{"compound": "ZnInGaO4", "space_group": "R3m", "system": "Bi_Ga defect", "method": "hybrid DFT (HSE06)", "remark": "further charges may be stable", "emission FWHM at 300 K for electron capture in charge state +1 [eV]": 0.60}
{"compound": "hexagonal La2O3", "space_group": "P-3m1", "system": "Ge on La's site next to a vacancy of La", "method": "DFT (r2SCAN)", "remark": "some electrons of Ge_La–v_La(-6) may be the host's own; Ge_La–v_La(-6) may not be converged; Ge_La–v_La can rearrange into a lower defect; the host may rearrange around Ge_La–v_La(-6)", "binding energy of the complex (positive if bound) for Ge_La′′′ + V_La′′′ -> (Ge_La–V_La)′′′′′′ [eV]": -0.74}
{"compound": "diamond cubic Si", "space_group": "Fd-3m", "system": "Ga_Si-Pt_Si", "method": "DFT (r2SCAN)", "(0/+1) level relative to the valence band maximum [eV]": 0.29, "(-1/0) level relative to the valence band maximum [eV]": 0.62}
{"compound": "B2 MgAu", "space_group": "Pm-3m", "system": "(111) surface, top layer Mg, then Au", "method": "DFT (r2SCAN)", "electron work function [eV]": 3.45}